PET-OMat-S (machine-learned potential) gives Rh$_5$Ge$_3$ [No. 65] (using the Rh$_5$Sn$_3$ cell parameters) a lowest optical phonon frequency at Γ (imaginary shown as negative) of -92.60 1/cm.